## CsRbLi2Cd2Te4 (space group C222)
MN12-SX results
theoretical smallest direct gap: 2.337 eV
hole mass (harmonic mean over directions): 0.511 m_e